- Mo6/Rh(111), most stable configuration found, no reaction with the surface: r2SCAN+rVV10 (remark: this method missed its lab check; rests on an intact structure that is metastable against reacting with the surface; the program warned about an electronic state; the slab's magnetism may be an artefact) fragmentation energy into adsorbed clusters of 4 and 2 atoms 1.17 eV
- supported Al_6 cluster on θ-TaN(0001) terminated by a complete NH layer at the next N positions, most stable configuration found, no reaction with the surface: r2SCAN+rVV10 (remark: this method missed its lab check; rests on an intact structure that is metastable against reacting with the surface; the program warned about an electronic state; the slab's magnetism may be an artefact; an idealized termination) fragmentation energy into adsorbed clusters of 4 and 2 atoms -0.88 eV
- Mn_6 cluster on 1L-WS₂, most stable configuration found, no reaction with the surface: HSE06+D3(BJ)//r2SCAN+rVV10 (remark: the same calculation in r2SCAN+rVV10 missed its lab check; rests on an intact structure that is metastable against reacting with the surface; the flat form isn't level) fragmentation energy into adsorbed clusters of 4 and 2 atoms 1.60 eV
- Fe_6 cluster on 1L-WSe₂, most stable configuration found, no reaction with the surface: PBEsol (remark: the same calculation in r2SCAN+rVV10 missed its lab check; a much lower form may have been missed; rests on an intact structure that is metastable against reacting with the surface) fragmentation energy into adsorbed clusters of 4 and 2 atoms 3.48 eV
- ruthenium cluster (n = 6) on a bare WC(0001) substrate with an tungsten-terminated surface, most stable configuration found, no reaction with the surface: RPBE (remark: the same calculation in r2SCAN+rVV10 missed its lab check; a larger cell may hold a lower, longer shape) fragmentation energy into adsorbed clusters of 4 and 2 atoms 1.32 eV
- a 6-atom W cluster on a free monolayer of MoS2, with one top S in 16 missing, lowest form found, unreacted with the surface: HSE06+D3(BJ)//r2SCAN+rVV10 (remark: the same calculation in r2SCAN+rVV10 missed its lab check; each separated part has a vacancy of its own; rests on an intact structure that is metastable against reacting with the surface) fragmentation energy into adsorbed clusters of 4 and 2 atoms 1.41 eV
- Pd_6 adsorbed on pristine β-Mo₂N(001), most stable configuration found, no reaction with the surface: PBEsol (remark: the same calculation in r2SCAN+rVV10 missed its lab check; rests on an intact structure that is metastable against reacting with the surface) fragmentation energy into adsorbed clusters of 4 and 2 atoms 0.69 eV
- a 6-atom Ir cluster on bare α-MoO3(010), lowest form found, unreacted with the surface: PBEsol (remark: the same calculation in r2SCAN+rVV10 missed its lab check; rests on an intact structure that is metastable against reacting with the surface) fragmentation energy into adsorbed clusters of 4 and 2 atoms 1.39 eV
- Cu_6/α-cristobalite SiO₂(101), Cl coverage 4.9 per nm², most stable configuration found, no reaction with the surface: r2SCAN+rVV10 (remark: this method missed its lab check; rests on an intact structure that is metastable against reacting with the surface) fragmentation energy into adsorbed clusters of 4 and 2 atoms 2.27 eV
- Ta_6/O-TiN(111) (full O layer on the next N sites), most stable configuration found, no reaction with the surface: RPBE (remark: the same calculation in r2SCAN+rVV10 missed its lab check; a much lower form may have been missed; a larger cell may hold a lower, longer shape; rests on an intact structure that is metastable against reacting with the surface; an idealized termination) fragmentation energy into adsorbed clusters of 4 and 2 atoms 3.84 eV
- a 6-atom Ru cluster on Si(111), with one CH3 on each top Si atom, lowest form found, unreacted with the surface: r2SCAN+rVV10 (remark: this method missed its lab check; a much lower form may have been missed; rests on an intact structure that is metastable against reacting with the surface) fragmentation energy into adsorbed clusters of 4 and 2 atoms 5.88 eV